Simulation summary

Calculations on an As_P center (6-fold site) in magnesium iron phosphide (MgFe6P4) (space group P-6m2) (1 of 12 replaced) with DFT-PBEsol yield a DOS within ~0.4 eV of EF of 1.043 states/eV per atom.
Calculations on an Ag_Mg center in MgPt2Al intermetallic (space group I4/mmm) (1 of 8 replaced) with DFT-r2SCAN yield a DOS within ~0.4 eV of EF of 0.245 states/eV per atom.
Calculations on a v_Sn^0 center in MgPt6Sn intermetallic (space group P4/mmm) (32-atom simulation cell) with r2SCAN+SOC yield a DOS within ~0.4 eV of EF of 0.711 states/eV per atom.
Calculations on an Ag_Cu center (site 1 of 2) in strontium copper oxide (Sr2Cu3O5) (space group Cmmm) (1 of 12 replaced) with GAM yield a DOS within ~0.4 eV of EF of 0.280 states/eV per atom.
With r2SCAN+rVV10, we obtain for a Bi_Ge center in barium gallium aluminum germanide (Ba2Ga3Al4Ge) (space group P-4m2) (1 of 4 replaced) a DOS within ~0.4 eV of EF of 0.236 states/eV per atom.
Calculations on LaIr2PdAl4 intermetallic (space group R-3m) with DFT-r2SCAN yield a DOS within ~0.4 eV of EF of 0.371 states/eV per atom.
Calculations on Hf substituting for Zr in Mg3Zr2 (space group R-3m) (1 in 14) with DFT-HSE06 yield a DOS within ~0.4 eV of EF of 0.516 states/eV per atom.
Calculations on Ag2IrBr6 (space group R-3) with optB86b-vdW yield a DOS within ~0.4 eV of EF of 0.807 states/eV per atom.
With HSE12s, we obtain for Ag7Cu intermetallic (space group Cmmm) a DOS within ~0.4 eV of EF of 0.226 states/eV per atom.
Calculations on a Cu_Zn^0 center (next to 7 Cu and 1 Ni) in NiCu2Zn3 intermetallic (space group P-3m1) (36-atom simulation cell) with DFT (LDA) yield a DOS within ~0.4 eV of EF of 0.355 states/eV per atom.
Calculations on Ti5In intermetallic (space group Amm2) with DFT-r2SCAN yield a DOS within ~0.4 eV of EF of 1.172 states/eV per atom.
With optPBE-vdW, we obtain for a v_Zn^0 center (7-fold site) in ordered SrMg0.25Zn0.75 (space group Pmm2) (32-atom simulation cell) a DOS within ~0.4 eV of EF of 0.933 states/eV per atom.
With HSE12s, we obtain for an As_Te center (site 1 of 2) in Zr3SSe3Te2 (space group P3m1) (1 of 8 replaced) a DOS within ~0.4 eV of EF of 0.126 states/eV per atom.
With BEEF-vdW, we obtain for Pt substituting for Co (12-fold site) in Co21B6Sn2 (space group Fm-3m) (1 in 21) a DOS within ~0.4 eV of EF of 1.108 states/eV per atom, a degree of spin polarisation around EF of -39.26 %, a net spin magnetisation per cell of 17.98 Bohr magnetons and a largest local spin magnetic moment μ_spin of 1.180 Bohr magnetons.
With OFR2, we obtain for Ba11Sr3 intermetallic (space group C2/m) a DOS within ~0.4 eV of EF of 1.830 states/eV per atom.
With DFT-r2SCAN, we obtain for a Cd_Ga center in LaYPd5Ga2 intermetallic (space group P4/mmm) (1 of 8 replaced) a DOS within ~0.4 eV of EF of 0.479 states/eV per atom.
Calculations on AuIn2 intermetallic (space group Fm-3m) with DFT-r2SCAN yield a DOS within ~0.4 eV of EF of 0.329 states/eV per atom.
Calculations on Ta3Pd7Au2 intermetallic (space group I4/mmm) with DFT-HSE06 yield a DOS within ~0.4 eV of EF of 0.365 states/eV per atom.
Calculations on a Se_Sb center in a sheet of GeSbTe3 (1 of 8 replaced) with DFT-PBEsol yield a DOS within ~0.4 eV of EF of 0.424 states/eV per atom.
Calculations on a neutral Ta vacancy (site 5 of 5) in Ta5WCN5 (space group Pm) (24-atom cell) with HISS yield a DOS within ~0.4 eV of EF of 0.189 states/eV per atom.
With DFT (LDA), we obtain for a Fe_Co center (site 1 of 4) in Co3Pd2 intermetallic (space group P-6m2) (doped with 16.7% iron) a DOS within ~0.4 eV of EF of 1.188 states/eV per atom, a degree of spin polarisation around EF of -47.41 %, a net spin magnetisation per cell of 12.34 Bohr magnetons and a largest local spin magnetic moment μ_spin of 2.601 Bohr magnetons.
With DFT-r2SCAN, we obtain for a v_Zn^0 center in RhAuCuZn intermetallic (space group F-43m) (32-atom simulation cell) a DOS within ~0.4 eV of EF of 0.430 states/eV per atom.
Calculations on iron silicide (Fe11Si5) (space group Pm-3m) with optB88-vdW yield a DOS within ~0.4 eV of EF of 0.765 states/eV per atom, a degree of spin polarisation around EF of 41.79 % and a largest local spin magnetic moment μ_spin of 2.506 Bohr magnetons.
Calculations on Pt7Cu5 intermetallic (space group Pmm2) with r2SCAN+SOC yield a DOS within ~0.4 eV of EF of 0.699 states/eV per atom.
With DFT-r2SCAN, we obtain for a v_Ru^0 center in ruthenium silver oxide (RuAgO4) (space group C2/c) (24-atom simulation cell) (remark: doubtful: the average over energy may be far from the value at the Fermi level itself, and can even change the other way) a DOS within ~0.4 eV of EF of 0.513 states/eV per atom.
With DFT-PBEsol, we obtain for IrPtSn4 intermetallic (space group P4/mmm) (remark: doubtful) a DOS within ~0.4 eV of EF of 0.297 states/eV per atom.
With DFT-HSE06, we obtain for a Va_Se^0 center (site 1 of 4) in vanadium molybdenum niobium selenide (VMo2NbSe8) (space group P-6m2) (36-atom simulation cell) a DOS within ~0.4 eV of EF of 0.266 states/eV per atom, a degree of spin polarisation around EF of 7.86 %, a net spin magnetisation per cell of 3.183 Bohr magnetons and a largest local spin magnetic moment μ_spin of 1.376 Bohr magnetons.
Calculations on 1T-TiSe2 (space group P-3m1) with LAK yield a DOS within ~0.4 eV of EF of 0.254 states/eV per atom.
Calculations on Sc3Pd2Cu intermetallic (space group P4/mmm) with TM yield a DOS within ~0.4 eV of EF of 0.711 states/eV per atom.
With v2-sregTM, we obtain for a Ga_Si center in cobalt aluminum silicide (Co3Al3Si) (space group R-3m) (1 of 4 replaced) a DOS within ~0.4 eV of EF of 0.434 states/eV per atom, a degree of spin polarisation around EF of 16.33 % and a largest local spin magnetic moment μ_spin of 0.441 Bohr magnetons.
Calculations on Y2CuZnAs2O2 (space group P-4m2) with r2SCAN+SOC yield a DOS within ~0.4 eV of EF of 0.200 states/eV per atom.
Calculations on a neutral Al-on-Ni antisite in TiRuNiAl (space group F-43m) (32-atom cell) with r2SCAN+rVV10 yield a DOS within ~0.4 eV of EF of 0.646 states/eV per atom.